DFT results

r2SCAN gives the (11-20) surface of MoTiN2 (space group P-6m2) (3.5 Å film) a density of states within about 0.2 eV of the Fermi energy of 0.501 states/eV per atom.

revPBE gives the (100) surface of FeLaSi (space group P4/nmm) (8.1 Å film) (remark: doubtful) a density of states within about 0.2 eV of the Fermi energy of 1.199 states/eV per atom.

r2SCAN predicts that the (10-10) surface of NbReSi (space group P-62m) (17.9 Å film) has a density of states within about 0.2 eV of the Fermi energy of 0.488 states/eV per atom.

r2SCAN gives the (010) surface of MoW3Si8 (space group Cmmm) (3.9 Å film) a density of states within about 0.2 eV of the Fermi energy of 1.029 states/eV per atom.

PBEsol gives the (100) surface of Pd2LaSb2 (space group P4/nmm) (4.6 Å film) a density of states within about 0.2 eV of the Fermi energy of 0.560 states/eV per atom.

WC gives the (001) surface of SnMnCu2 (space group Cmcm) (6.5 Å film) a density of states within about 0.2 eV of the Fermi energy of 0.497 states/eV per atom and a maximum site-projected spin moment of 4.019 μB.

PBE gives the (001) surface of rock salt lanthanum monotelluride (19.5 Å film) a density of states within about 0.2 eV of the Fermi energy of 0.766 states/eV per atom.

PBEsol gives the (10-10) surface of TiZrN2 (space group R-3m) (4.5 Å film) a density of states within about 0.2 eV of the Fermi energy of 0.471 states/eV per atom.

PBEsol predicts that the (11-20) surface of NiCuAl (space group P3m1) (4.0 Å film) has a density of states within about 0.2 eV of the Fermi energy of 0.762 states/eV per atom.

LDA gives a free-standing 2D crystal of ZrHfS2Te2 (space group Pm) (1 layer) (remark: doubtful) a density of states within about 0.2 eV of the Fermi energy of 0.207 states/eV per atom.

r2SCAN gives PdMnGe (space group P-62m) a density of states within about 0.2 eV of the Fermi energy of 0.254 states/eV per atom, an electron spin polarization in an energy window around EF of -9.54 % and a maximum site-projected spin moment of 3.674 μB.

PBE gives the (11-20) surface of HgGeSb2 (space group R3m) (9.0 Å film) (remark: doubtful) a density of states within about 0.2 eV of the Fermi energy of 0.224 states/eV per atom.